{"compound": "otherwise adsorbate-free Si(001)(2×1)", "system": "band of the Si-Br stretch of Br bonded to Si (mixed with the motion of the slab's own bonds; one mode per cell) at the reacting site before the step Br* + H* → HBr(g) (at the two atoms of one dimer (Si-Br and Si-H)), cell area 2.4 nm²", "method": "rev-vdW-DF2", "⟨d⟩ of the stretching bonds [Å]": 2.269}
{"compound": "fourth intermediate in the aqueous cleavage of the Si-O bond of SiF3-OGa(OH)2(H2O) (a cluster model of a silicate of Ga) by H3PO4", "system": "3 further explicit waters, etchant at 1 mol/L, associative path; at this point: adduct", "method": "ωB97M-V/SMD//B3LYP-D4", "Wiberg bond index of the Si–O bond to the leaving group": 0.46, "charge of the central Si in Knizia's intrinsic atomic orbital scheme [e]": 1.94, "charge of the departing O atom in the intrinsic atomic orbital basis [e]": -0.81}
{"compound": "cubic indium(III) oxide", "system": "Ir incorporated on the In sublattice (Ir(In)), charge +3, spin 3/2, on the In site with 6 O at a mean 2.18 Å, about S6 symmetry, nucleus: Ir with 6 O at 1.93 Å, part of the defect and with the most spin", "method": "DD-PBE0 on HSE06 geometries", "remark": "transition-metal guests' couplings missed their lab check; much of the isotropic part may be the PAW potential's error; the PAW potential made test molecules' isotropic parts too large; the orbital term is left out, and may be large; the isotropic part lacks core polarization", "Fermi contact hyperfine coupling of ¹⁹³Ir [MHz]": -69.0}
{"compound": "β-Si₃N₄(0001) slab with 6.0 NH₂ and 6.0 NH surface sites per nm²", "system": "reaction N-H* + Zr(OMe)4 → N-Zr(OMe)3* + MeOH (first ligand exchange), 1.50 nm² supercell", "method": "r2SCAN+rVV10", "post-reaction HOMO level of the slab relative to E_vac (any gaseous by-product removed) [eV]": -4.18, "E_LUMO − E_vac of the slab after reaction, with any gaseous byproduct removed [eV]": -0.57, "μ_after − μ_before for the surface in this step (per cell, outward component, without any gaseous product) [e Å]": 0.05}
{"compound": "adsorbate-free W (110) facet", "system": "C atom (bonded to 3 H and Si; one of 3 alike) of intact adsorbed SiMe3(NMe2), surface concentration Γ = 0.88 nm⁻²", "method": "RPBE ΔSCF on r2SCAN+rVV10 geometries", "remark": "not checked against measurements; the hole is probably overscreened in this small cell; a charge-transfer final state, so the main line may lie higher", "core-level C 1s binding-energy shift (relative to C bonded to 3 H and Si in gaseous SiMe3(NMe2), after adding the adsorbate-free surface's work function) [eV]": 0.15}
{"compound": "reaction AlH3(N(CH3)3)* → AlH2(N(CH3)3)* + H* on Al/Ir-terminated IrAl(110) precovered with 9.8 F per nm²", "system": "surface cell area 1.02 nm²", "method": "rev-vdW-DF2", "remark": "this method missed its lab check on clean surfaces' barriers; the layer has a lower arrangement that the search missed; the surface itself rearranges; counts from the reactant's rearranged layer; the top may be too high, as its layer is in a higher form than the reactant's; the search may have missed a lower arrangement of the layer; may include a further rebuilding of the surface; the clean surface's value is doubtful", "transition-state energy relative to that on the clean surface, both referenced to the gas phase [eV]": -1.02}
{"compound": "wurtzite GaN with Sr on 4.17% of the cation sites and Ge on 4.17% of the cation sites", "system": "stress-free, one quasi-random Ga44Sr2Ge2N48 cell", "method": "r2SCAN+rVV10", "mean Z*_⊥(Ga), perpendicular to c [e]": 2.65, "average Born effective charge of Ga along the c axis [e]": 2.78, "mean Z*_⊥(Sr), perpendicular to c [e]": 2.30, "average Born effective charge of Sr along the c axis [e]": 2.40, "mean Z*_⊥(Ge), perpendicular to c [e]": 3.10, "average Born effective charge of Ge along the c axis [e]": 3.22}
{"compound": "germanium monotelluride (GeTe)", "space_group": "No. 160", "system": "polar rhombohedral structure, in hydrostatic tension", "method": "RPBE", "negative pressure −P at an average linear strain of 0.8% [GPa]": 0.37, "negative pressure −P at an average linear strain of 2% [GPa]": 0.79, "negative pressure −P at an average linear strain of 2.5% [GPa]": 0.84, "negative pressure −P at an average linear strain of 3% [GPa]": 0.91, "negative pressure −P at an average linear strain of 3.2% [GPa]": 0.88, "negative pressure −P at an average linear strain of 3.5% [GPa]": 0.84}
{"compound": "ferroelectric orthorhombic hafnia", "system": "F-H pair (F(O)–Hᵢ), charge -2, at a 3-fold site of O, C1 symmetry, local vibrational mode: the 3rd highest of 3", "method": "RPBE at r2SCAN's lattice", "harmonic vibrational frequency (96-site supercell, single k-point) [1/cm]": 859}
{"compound": "WSi2", "space_group": "I4/mmm", "system": "He trapped at a vacancy of Si, He next to 9 Si and 5 W", "method": "r2SCAN meta-GGA", "shortest helium-silicon distance [Å]": 2.44, "shortest helium-tungsten distance [Å]": 2.68, "He–vacancy distance (vacancy on the nearest ideal Si site) [Å]": 0.05}
{"compound": "orthorhombic antipolar Hf₀.₇₅Zr₀.₂₅O₂ (space group No. 61, Pbca) containing titanium on 6.25% of its cation sites", "system": "zero stress, one Hf₂₃Zr₇Ti₂O₆₄ special quasirandom structure (SQS)", "method": "r2SCAN+rVV10", "remark": "not checked against measurements", "calculated energy band gap (counting any defect levels) [eV]": 3.40}
{"compound": "amorphous oxide with a metal composition of In:Ga:Zn = 2:1:2", "system": "O atom (bonded to 3 In; 3.08 Å from the defect) at an O vacancy holding two H (charge +2; as one H on metal and a hydroxyl; the missing O was bonded to 3 In and 1 Zn; nearest metals Zn at 1.9 Å, In at 2.1 Å, In at 2.2 Å, Ga at 3.7 Å and In at 3.8 Å)", "method": "r2SCAN meta-GGA", "remark": "such values missed their lab check; a learned potential made the glass; the sign means little, as η is near 1", "¹⁷O QCC (C_Q) [MHz]": -3.59, "η_Q": 0.93}
{"compound": "a-In-Zn-O (cation ratio In:Zn = 1:3)", "system": "Zn atom (bonded to 4 O; 3.49 Å from the defect) at an O vacancy (charge +2; the missing O was bonded to 1 In and 3 Zn; nearest metals Zn at 2.2 Å, Zn at 2.2 Å, In at 2.6 Å, Zn at 2.6 Å and Zn at 3.5 Å)", "method": "r2SCAN meta-GGA", "remark": "not checked against measurements; a learned potential made the glass; without the cell's charged background, about 0.2 eV higher per unit of positive charge; with the core hole its sign may differ", "initial-state Zn 1s core-level binding energy shift relative to the Zn average in the defect-free film [eV]": -0.07, "initial-state contribution to the Zn 1s binding energy shift, referenced to the same atom with no defect present [eV]": 0.07}
{"compound": "α-cristobalite SiO₂(101) surface with 4.9 single silanol groups per nm²", "system": "C atom (bonded to 3 H and Ga; one of 2 alike) of intact adsorbed GaMe2Cl, surface concentration Γ = 0.61 nm⁻²", "method": "PBEsol ΔSCF on r2SCAN+rVV10 geometries", "remark": "its lab check passed, but had no case like this", "C 1s binding energy (referenced to the vacuum level of the adsorbate-free surface, calibrated to one measured line) [eV]": 289.40}
{"compound": "nickel monoaluminide (NiAl)", "space_group": "No. 221", "system": "random substitution of nickel by ruthenium, defect-to-lattice-site ratio 11.8:100, corresponding to 24% of the nickel positions", "method": "DFT (PBEsol)", "closest Ru···Ru contact [Å]": 2.92, "d_min(Ru–Ni) [Å]": 2.81, "d_min(Ru–Al) [Å]": 2.47, "closest Ni···Ni contact [Å]": 2.80, "d_min(Ni–Al) [Å]": 2.43, "closest Al···Al contact [Å]": 2.78}
{"compound": "clean (110)-oriented GaAs surface", "system": "reaction AsH3(g) → AsH2* + H* (dissociative adsorption; AsH2 goes to the Ga atom and H to the N atom) at two bonded surface atoms (bare Ga and bare N), 1.35 nm² surface cell", "method": "r2SCAN+rVV10", "change in activation energy on including ZPE, with the adsorbed state as the initial state [eV]": -0.12, "ZPE correction to the transition state energy, referenced to the separated reactants [eV]": -0.06, "zero-point energy correction to the adsorption energy before reaction [eV]": 0.06, "zero-point correction to ΔE_rxn, from the separated reactants to the product [eV]": 0.14}